Simulation summary

hybrid DFT (HSE06) gives Ti10B5CSi4 (Pm) (-0.5% uniaxial strain along [100]) a calculated band-gap energy of 0.0 eV.

DFT (PBEsol) predicts that Cs₂BaPb₂Te₄ (C2/m, no. 12) has a calculated band-gap energy of 0.8 eV.

hybrid DFT (HSE06) predicts that Cu₂ZnGeTe₄ (Fmm2, no. 42) has a calculated band-gap energy of 0.4 eV.

rev-vdW-DF2 gives TaWMo₂Se₈ (P6̄m2, no. 187) (-3% equibiaxial strain in (0001)) a calculated band-gap energy of 0.0 eV.